First-principles data

* monoclinic zirconium dioxide (P2$_{1}$/c), substitutional Si impurity at the Zr site, net spin 0 μB at charge 0 and 1 μB at charge -1, in a metastable form at charge 0: HISS (remark: from an extrapolated curve; such values missed their lab check) reorganization energy in charge state -1, from the optimized geometry of charge state 0 2.25 eV, S$_{HR}$ in charge state -1, from the geometry of charge state 0 76
* fcc Ir(111) / 1 atomic plane of hcp Ru(0001) / fcc Ir(111) junction, listed from the bottom up, strained by up to 0.4%, close-packed rows parallel, the two leads twinned: GGA-PBEsol (remark: the same calculation in r2SCAN missed its lab check; an idealized interface) adhesion energy between the ruthenium layer and the upper iridium 6.07 J/m2